Computed values

compound, method, remark, distance to the nearest Ni atom (at the step's foot) [Å], Bader charge (at the step's foot) [e], magnitude of its Hirshfeld spin moment (at the step's foot) [μB]
a single Hf adatom at a close-packed step of Ni(100), RPBE, "the adatom is metastable, as it's lower once it enters or rearranges the surface", 2.46, 1.23, 0.24